Calculated properties

Sr₄As in Pm-3m / DFT-HSE06 (remark: doubtful: the average over energy may be far from the value at the Fermi level itself, and can even change the other way) / DOS near E_F (about ±0.2 eV): 1.091 states/eV per atom
CdPtSn2O6 in Cmmm / PET-OMat-S (machine-learned potential) / frequency of the lowest Γ-point optical mode (negative values denote imaginary frequencies): 61.88 cm-1
MgHg2Se2Te in Cmc21 / PET-OMat-S (machine-learned potential) / frequency of the lowest Γ-point optical mode (negative values denote imaginary frequencies): 11.46 cm-1 / mean phonon thermal conductivity κ_ph at a temperature of 300 K: 0.481 W/mK / mean phonon thermal conductivity κ_ph at room temperature, excluding phonon-isotope scattering: 0.485 W/mK
Ba3Lu2Se6 in I4/mmm / r²SCAN+D3(BJ)-ATM / enthalpy of formation: -2.2 eV/atom
B₄AlSb₃As₂ in Imm2, +0.75% [001] uniaxial strain / WC / DOS near E_F (about ±0.2 eV): 0.069 states/eV per atom
SrMgPtGe₂ in I-4m2, ε_biax = +0.75% in the (001) plane / DFT-HSE06 / DOS near E_F (about ±0.2 eV): 0.270 states/eV per atom / strain energy: 0.988 meV per atom / average in-plane stress (tensile positive): 1.027 GPa
YCu₄Zn₂ in I4/mmm, +2.25% biaxial (001) strain at constant perpendicular cell length / DFT-HSE06 / computed VBM–CBM gap: 0.0 eV
SrBeSbH in P3m1 / DFT (LDA) / computed VBM–CBM gap: 1.4 eV
TiTaWRu in P4mm / TPSS / DOS near E_F (about ±0.2 eV): 0.604 states/eV per atom / Fermi-surface average of v_F: 4.472 10⁵ m/s
ordered MgTe₀.₇₅S₀.₂₅ in Cm / PET-MAD-S 1.6 (machine-learned potential) / B_0: 39 GPa
MgCd₂S₂Se in Imm2, P = 1 GPa / PET-MAD-S 1.6+D3(BJ) (machine-learned potential) / volume per atom: 25 Å^3/atom
scheelite LuNbO₄ / MACE-MPA-0 (machine-learned potential) (remark: doubtful: the cell is unstable against strain in DFT) / C11: 271.7 GPa / C12: 123.6 GPa / C13: 72.14 GPa / C33: 209.1 GPa / C44: 35.02 GPa
W₂MoAl in Ama2 / DFT-r2SCAN / λ_e-ph: 0.412 / electronic mean free path ℓ at room temperature: 5.836 nm
TaNb₂VN₄ in Pmm2 / TM / enthalpy of formation: -1.2 eV/atom
MoFe₂AlN in P4/mmm / SevenNet-l3i5 (machine-learned potential) / G_VRH: 79.12 GPa / Hill Young's modulus E_H: 215.9 GPa / C11: 377.9 GPa / C12: 293.3 GPa / C13: 172.0 GPa / C33: 380.0 GPa
Sr2MnCdO2Se2 in Cm, on the lattice of Sr2MnZnO2Se2 / DFT-r2SCAN / net spin moment: 0.0 Bohr magnetons per atom